Computed values

Cs2CuHg2O4 (cesium copper mercury oxide) (space group P21/m) was studied in r2SCAN+rVV10, where its mass per unit volume equals 6.65 g cm⁻³, its cohesion energy equals 2.92 eV atom⁻¹ and its D(EF) equals 0.093 per eV per atom.
Within PBE, intermetallic YNi8 (space group I4/mmm) is found to have a mass per unit volume of 8.25 g cm⁻³, a decomposition energy ΔEd (compound minus competing phases) of 185 meV atom⁻¹, a cohesion energy of 4.73 eV atom⁻¹ and a D(EF) of 1.62 per eV per atom.
intermetallic Mg2Nb (space group P4/nmm) was studied in r2SCAN, where its mass per unit volume equals 3.74 g cm⁻³, its decomposition energy ΔEd (compound minus competing phases) equals 112 meV atom⁻¹, its cohesion energy equals 3.17 eV atom⁻¹ and its D(EF) equals 0.55 per eV per atom.
KAgF3 (space group R-3c) was studied in r2SCAN, where its mass per unit volume equals 4.27 g cm⁻³, its decomposition energy ΔEd (compound minus competing phases) equals -24 meV atom⁻¹, its cohesion energy equals 3.31 eV atom⁻¹ and its D(EF) equals 0.29 per eV per atom.
Within r2SCAN, LiMgAuC4 (space group C2) is found to have a mass per unit volume of 4.05 g cm⁻³, a decomposition energy ΔEd (compound minus competing phases) of 525 meV atom⁻¹ and a cohesion energy of 5.00 eV atom⁻¹.
Cs2Tl2IBr3 (space group R-3m) was studied in r2SCAN+rVV10, where its mass per unit volume equals 5.06 g cm⁻³ and its cohesion energy equals 2.93 eV atom⁻¹.
EuRh3B (europium rhodium boride) (space group Pm-3m) was studied in PBE, where its mass per unit volume equals 10.28 g cm⁻³, its decomposition energy ΔEd (compound minus competing phases) equals 12 meV atom⁻¹, its cohesion energy equals 5.58 eV atom⁻¹ and its D(EF) equals 2.04 per eV per atom.
SrAuGe (space group P-6m2) (no spin) was studied in r2SCAN, where its mass per unit volume equals 7.86 g cm⁻³, its cohesion energy equals 3.78 eV atom⁻¹ and its D(EF) equals 0.48 per eV per atom.
Within r2SCAN, RbCuZnS2 (rubidium copper zinc sulfide) (space group Cm) (treated as non-magnetic) is found to have a mass per unit volume of 4.00 g cm⁻³ and a cohesion energy of 3.26 eV atom⁻¹. In the lab, RbCuZnS2 (tetragonal, I4/mmm) shows a density of 4.34 g/cm³ (X-ray density).
La6YPd3 (space group P63mc) was studied in PBE, where its mass per unit volume equals 6.78 g cm⁻³, its decomposition energy ΔEd (compound minus competing phases) equals 1 meV atom⁻¹, its cohesion energy equals 4.60 eV atom⁻¹ and its D(EF) equals 1.23 per eV per atom.
Within r2SCAN, PdBa2TeO6 (space group Fm-3m) is found to have a mass per unit volume of 7.07 g cm⁻³, a decomposition energy ΔEd (compound minus competing phases) of 47 meV atom⁻¹ and a cohesion energy of 4.66 eV atom⁻¹.
BaRaSiS4 (space group Pnma) was studied in r2SCAN+rVV10, where its mass per unit volume equals 4.42 g cm⁻³ and its cohesion energy equals 4.83 eV atom⁻¹.